Computed values

compound  space group  system  theory  remark  result
HgSrO2  No. 166  neutral mercury antisite on the strontium site (Hg_Sr), supercell size: 28 atoms, reference: pure elements  MACE-MPA-0+D3(BJ) (machine-learned potential)  -  E_form 6.2 eV
Ru4VZr5(101) slab  No. 123  12.7-Å-thick slab  DFT-PBEsol  -  net spin moment 0.0 μB per atom
AuPdLaGe2  No. 129  -  PET-MAD-S 1.6 (machine-learned potential)  -  volume 20 Å³ per atom
ScAg2InO4  P-3m1  (10-10) surface, 11.2 Å film  TM  -  ionization energy 5.3 eV
Ta5Te2  I4/mmm  sheet, 1 layer  r²SCAN+D3(BJ)-ATM  -  workfunction 3.8 eV
Mn2Rb3Br7  No. 139  -  r²SCAN+rVV10  not the ground state  volume 32 Å³ per atom
GaIn2Mg6  No. 189  -  DFT-HSE06  doubtful  electronic DOS in a window of about ±0.4 eV centered on the Fermi energy 0.263 states/eV per atom
SrMg2Pt  R3m  Au substituting for Pt, 1 in 8  DFT-HSE06  -  substitution energy E_sub 0.8 eV
YPSe4  No. 2  -  rVV10  -  calculated electronic band gap 0.9 eV
OsTaSb  -  film with its surfaces parallel to the (110) planes, thickness ≈ 13 Å, indices referred to the ordered cell  DFT-HSE06  -  calculated Eg (direct) 0.572 eV
Pt3Ag2  -  (0001) film, about 12 Å thick, with Ru for the outermost Pt  PBEsol+DMFT  -  calculated electronic band gap 0.0 eV
CoPtNi3  R3m  -  PET-OMat-S (machine-learned potential)  -  bulk elastic modulus 210 GPa
IrHfGe  No. 186  neutral hafnium antisite on the germanium site (Hf_Ge), 36 atoms/cell  HISS  -  electronic DOS in a window of about ±0.4 eV centered on the Fermi energy 0.366 states/eV per atom
Ti2PtPdGa2  P-6m2  Al substituting for Ga (next to 3 Pd, 2 Pt and 6 Ti), 1 in 12  DFT-r2SCAN  doubtful: the k-mesh, or the interpolation on it, may be too coarse  length of lattice vector a 4.400 angstrom; lattice parameter c 5.415 angstrom
Ga3Au4Ba2Sb  No. 21  -  TM  -  electronic DOS in a window of about ±0.4 eV centered on the Fermi energy 0.496 states/eV per atom
Co2BaSi2  -  film with its surfaces parallel to the (101) planes, film thickness ~11 Å, plane indexed on the ordered lattice, Pb replacing the outermost Si atoms  DFT-PBEsol  -  nearest-neighbor distance averaged over all atoms 2.445 angstrom; thickness between the outermost atoms 11.46 angstrom; dNN between a substituted site and the rest of the film 2.491 angstrom
AgOF  C2/m  (010) surface, 4.8 Å film  DFT-HSE06  -  calculated electronic band gap 0.7 eV
AlInCu2Te4(100) slab  No. 121  12.2-Å-thick slab  HISS  -  calculated Eg (direct) 1.702 eV
RhLiF6  No. 148  iridium atom occupying a rhodium lattice site (Ir_Rh), on 1 of 4 sublattice sites  vdW-DF  -  electronic DOS in a window of about ±0.4 eV centered on the Fermi energy 0.514 states/eV per atom; near-EF spin polarization -82.68 %; net spin magnetisation per cell 8 μ_B; largest local spin magnetic moment μ_spin 1.299 μ_B
NbCu3Se3Te  No. 160  neutral tellurium vacancy defect (Vac_Te), 32 atoms/cell  DFT-HSE06  -  calculated maximum gap around the Fermi energy 1.715 eV; calculated HOMO-LUMO energy gap ΔEHL 1.715 eV
Pd2NiF8  C2/m  -  DFT-HSE06  not the ground state  calculated electronic band gap 0.0 eV
Co7Fe  No. 187  -  DFT-r2SCAN  -  electronic DOS in a window of about ±0.2 eV centered on the Fermi energy 0.738 states/eV per atom; near-EF spin polarization -66.16 %; largest local spin magnetic moment μ_spin 2.811 μ_B
InZn3Ca4  No. 139  -  r²SCAN+D3(BJ)-ATM  -  ΔEf -0.3 eV per atom
SrSiAs2  I-42d  (110) surface, 5.0 Å film  PBEsol+D3(BJ)  -  calculated Eg (direct) 1.417 eV